Formula	Case	Method	Remark	net atoms-in-molecules (AIM) charge of the adsorbate [e]	Adsorption-induced work function shift Δφ [eV]	Harmonic ν$_{max}$ of the adsorbate [cm-1]
Ru(PhEt)(chd) adsorbed on Ru(0001) precovered with 10.1 H per nm²	1.59 nm² cell, PhEt: ethylbenzene, chd: 1,3-cyclohexadiene	rev-vdW-DF2	the search may have missed a lower arrangement of the layer	-0.03	-1.29	3081